First-principles data

| formula | space group | method | average electron effective mass [m₀] |
|---|---|---|---|
| triclinic ZnMoO4 | - | r2SCAN meta-GGA | 5.30 |
| NaSbS2 | C2/m, No. 12 | r2SCAN meta-GGA | 0.10 |
| La2Br5 | P21/m, No. 11 | r2SCAN+rVV10 | 3.20 |
| TlCuF2 | P21/m | r2SCAN+rVV10 | 0.99 |
| SrVSeO6 | P-31c, No. 163 | r2SCAN meta-GGA | 7.80 |
| TaIBr3 | Immm | r2SCAN+rVV10 | 2.20 |
| Rb3Ni2PaO6 | C2/m, No. 12 | r2SCAN+U | 16.00 |
| KTmSe2 | R-3m, No. 166 | r2SCAN+rVV10 | 0.50 |
| AgIn4GaSe8 | P-42m, No. 111 | r2SCAN+rVV10 | 0.15 |
| Na2NiGaO4 | P2/m | r2SCAN+U | 1.70 |
| YAG (Y3Al5O12) | Ia-3d, No. 230 | r2SCAN meta-GGA | 1.10 |
| TbTmS2Br2 | Pmm2, No. 25 | r2SCAN+rVV10 | 0.81 |
| ordered GaSb0.125As0.875 | F-43m, No. 216 | r2SCAN meta-GGA | 0.05 |
| Rb3AsSe16 | Fd-3, No. 203 | r2SCAN+rVV10 | 1.90 |
| Cs2HgCl2F2 | I4/mmm, No. 139 | r2SCAN+rVV10 | 0.58 |
| Ba2Bi2O2Te3 | C2/m, No. 12 | r2SCAN+rVV10 | 0.33 |